Computed values

[PBEsol] Rh5NiIn6(001) slab (P2/m), 13.7 Å film: density of states within about 0.2 eV of the Fermi level = 0.430 states/eV per atom
[HSE06] Ti2SnN (P6_3/mmc): density of states within about 0.2 eV of the Fermi level = 0.537 states/eV per atom
[PBEsol+D3] Cs2Sb2Al2O7 (P-3m1), Cs-site K, 1 in 6 (remark: doubtful: it includes the strain energy of another functional's geometry): substitution energy = 0.3 eV
[MACE-MPA-0+D3(BJ) (machine-learned potential)] CdGa2GeO6 (C2/c): shear modulus (Hill average) = 40.41 GPa, Young's modulus (Hill average) = 106.5 GPa, Poisson's ratio (Hill average) = 0.317, longitudinal speed of sound in a polycrystal = 5.310 km/s, transverse speed of sound in a polycrystal = 2.747 km/s, elastic Debye temperature = 389.0 K